Calculated properties

## H3PO4-mediated Zr–O bond scission in the ZrO2 model cluster Zr(OH)3-OZr(OH)3 in water, 6 additional explicit waters, etchant concentration 1 mol/L, via initial coordination of the entering group to the metal
r2SCAN-D4/SMD//B3LYP-D4 results
remark: this method missed its lab check; includes the metal's uptake of water; the metal may hold too few waters; forms with a further bridge, which can be much lower, were left out
Gibbs energy of the reactant complex relative to the separated reactants (25 °C): -117.1 kJ/mol
Gibbs energy of the first transition state relative to the separated reactants (Zr-O forms, 25 °C): -73.3 kJ/mol
Gibbs energy of the intermediate relative to the separated reactants (with the bond whole and a new group other than water on the metal, 25 °C): -124.1 kJ/mol
Gibbs energy of the second transition state relative to the separated reactants (Zr-O breaks, 25 °C): -75.8 kJ/mol
Gibbs energy of the product complex relative to the separated reactants (25 °C): -119.8 kJ/mol